Au6 Si1 (R-3) by DFT-PBEsol → density 17.09 g/cm³, mean distance to the nearest neighbour 2.588 Å, lattice constant a 11.81 Å, lattice constant c 2.919 Å, mean distance from the Si site to its 8 nearest neighbours 2.671 Å
Ga3 Ru7 (C2/m) by DFT-r2SCAN → density 11.09 g/cm³, lattice constant a 12.51 Å, lattice constant b 4.342 Å, lattice constant c 5.212 Å, β of the conventional cell 104.1 °, mean distance from the Ru site to its 12 nearest neighbours 2.734 Å
Ba1 Nd1 Pt4 (F-43m) by DFT-PBEsol → density 14.99 g/cm³, mean distance to the nearest neighbour 2.902 Å, lattice constant a 7.777 Å, mean distance from the Nd site to its 16 nearest neighbours 3.259 Å
Ir1 Rh4 (R-3m) by DFT-PBEsol → density 14.73 g/cm³, mean distance to the nearest neighbour 2.677 Å, lattice constant a 2.680 Å, lattice constant c 32.83 Å, mean distance from the Ir site to its 12 nearest neighbours 2.681 Å